First-principles data

compound; symmetry; system; theory; remark; result; experiment
orthorhombic potassium barium arsenide (KBa2As5); Cmc21; -; r2SCAN+rVV10; -; bulk elastic modulus 35 GPa; -
orthorhombic Nd3Ir intermetallic; Pnma; (0 1 0) surface; DFT (r2SCAN); -; work function Φ 2.71 eV; -
monoclinic silver cadmium indium sulfide (AgCdInS3); Cm; -; r2SCAN+rVV10; -; "density 4.86 g/cm^3; formation energy with respect to competing phases 20 meV per atom; cohesive energy per atom 3.34 eV per atom"; -
rhombohedral Ta8Rh intermetallic; R-3; (0001) surface; DFT (r2SCAN); -; surface formation energy 2.86 J m⁻²; -
tetragonal Al2GeTe; I-42d; -; G0W0@r2SCAN (with r2SCAN's spin-orbit coupling added); -; "theoretical Eg^dir (G0W0+SOC) 1.69 eV; theoretical ΔEg (direct minus fundamental, SOC-corrected G0W0) 0.00 eV"; -
hexagonal hafnium nickel arsenide (Hf5NiAs3); P63/mcm; -; DFT (r2SCAN); -; bulk elastic modulus 149 GPa; -
Ru2FeSn; Fm-3m; (110) surface; DFT (r2SCAN); -; work function Φ 4.47 eV; -
tetragonal CaZn11 intermetallic; I41/amd; elements: metals; DFT (PBEsol); -; lowest E_f (antisite pair) 3.16 eV; -
rhombohedral Mg12Cd4Te15S; R3m; -; HSEsol; -; magnetic moment per atom 0.00 μ_B/atom; -
hexagonal AuHg intermetallic; P63/mmc; -; DFT (r2SCAN); -; bulk elastic modulus 77 GPa; -
monoclinic Sm3RuGa3 intermetallic; C2/m; -; r2SCAN+rVV10; -; "density 8.02 g/cm^3; formation energy with respect to competing phases 17 meV per atom; D(EF) 0.60 per eV per atom"; -
ilmenite-type LiAsO3; R-3; -; hybrid DFT (HSE06); -; theoretical bandgap 5.85 eV; -
tetragonal lead oxide (Pb3O4); P42/mbc; -; hybrid DFT (HSE06); -; ΔEf -0.96 eV per atom; formation enthalpy = -734.7 kJ/mol, or -1.088 eV/atom (tetragonal, 298 K)
monoclinic scandium tin sulfide (Sc5SnS4); C2/m; (1 0 1) surface; DFT (r2SCAN); on (101), N next to Sc, H to Sc and Sn; "r2SCAN NH3(g) dissociative chemisorption barrier 0.45 eV; activation barrier Ea for NH3(ads) dissociation calculated with the r2SCAN functional 1.42 eV; ETS for NH3 dissociation in r2SCAN 0.447 eV; energy of dissociatively adsorbed NH3 with adjacent fragments, using the r²SCAN functional 0.09 eV"; -
monoclinic tin vanadium oxide (SnV3O9); Cc; (0 1 0) surface; r2SCAN+U; -; E_ads(H) on an anion -1.17 eV; -
triclinic Cu3Mo2O8(OH)2; P-1; -; r2SCAN+U; -; ΔEf -1.39 eV per atom; -
α-BeO; -; point defect F_{i}; r2SCAN, against HSE06's band edges; -; "position of the defect's donor level below E_CBM 6.34 eV; acceptor level above the VBM 3.24 eV; depth of the defect's deepest level from the nearer band edge 3.24 eV"; -
MnIn17Mo3O36; P1; -; DFT (r2SCAN); the magnetic order is undecided; magnetic moment per atom 0.07 μ_B/atom; -
Ho8Cr7TaO32; I-42m; -; r2SCAN+U; -; "shear modulus 52 GPa; Young's modulus E 140 GPa"; -
La4Pd3Bi8; P-4m2; (114) surface; r2SCAN+rVV10; -; surface formation energy 0.91 J m⁻²; -
tetragonal lanthanum scandium silicide (La2ScSi2); P4/mbm; -; r2SCAN+rVV10; -; "shear modulus 49 GPa; Young's modulus E 120 GPa"; -
hexagonal YZn5 intermetallic; P6/mmm; -; DFT (r2SCAN); -; ΔEf -0.35 eV per atom; -
Cu2InAlTe4; I-4; -; an optimally tuned hybrid with spin-orbit coupling; -; theoretical bandgap 1.56 eV; -
monoclinic magnesium indium fluoride (MgInF5); C2/c; -; DFT (r2SCAN); -; bulk elastic modulus 94 GPa; -